Calculations on an O vacancy with added H and OH near the interface of SiO2 on the polar faces of 4H-SiC (0.7 Å into the amorphous SiO2 from interface 2, the C face, (000-1), of 4H-SiC against SiO2) with HISS (remark: one site in one model; a lower structure may be missing; its depth differs with its charge; not checked against measurements) yield a binding energy (positive if bound) relative to a free H atom and a free OH radical (charge 0 before and after) of 8.32 eV, a binding energy (positive if bound) relative to a free H atom and a free OH radical (Fermi level at the VBM of 4H-SiC) of 8.32 eV, a binding energy (positive if bound) relative to a free H atom and a free OH radical (Fermi level at mid-gap of 4H-SiC) of 8.32 eV and a binding energy (positive if bound) relative to a free H atom and a free OH radical (Fermi level at the CBM of 4H-SiC) of 8.32 eV.
Calculations on an O vacancy with added H and OH near the interface of GeO2 on Ge(001) (a-GeO2 side of interface 1, d = 0.4 Å) with HSE06 (remark: one site in one model; a lower structure may be missing; not checked against measurements) yield a binding energy (positive if bound) relative to a free H atom and a free OH radical (charge +2 before and after) of 6.38 eV, a binding energy (positive if bound) relative to a free H atom and a free OH radical (charge +1 before and after) of 5.26 eV, a binding energy (positive if bound) relative to a free H atom and a free OH radical (charge 0 before and after) of 5.95 eV, a binding energy (positive if bound) relative to a free H atom and a free OH radical (Fermi level at the VBM of Ge) of 5.95 eV, a binding energy (positive if bound) relative to a free H atom and a free OH radical (Fermi level at mid-gap of Ge) of 5.95 eV and a binding energy (positive if bound) relative to a free H atom and a free OH radical (Fermi level at the CBM of Ge) of 5.95 eV.